Calculated properties

A 2D sheet of tetragonal TiTe [P4/nmm, #129] (3 monolayers) was studied in HISS, where its calculated band gap equals 0.00 eV.